Ag2SnSe2 (C2/c); r2SCAN+rVV10; field gradient Vzz (Ag) 11.9 ×10²¹ V/m²; field gradient's asymmetry (Ag) 0.79; field gradient Vzz (Sn) -9.74 ×10²¹ V/m²; field gradient's asymmetry (Sn) 0.59
monoclinic CuIrZr2 (P2_1/m); DFT-r2SCAN; shear modulus 46.9 GPa; Young's modulus 127 GPa; Poisson ratio 0.36; density 10.1 g/cm³; hydrostatic bulk modulus 148 GPa; universal anisotropy index 1.9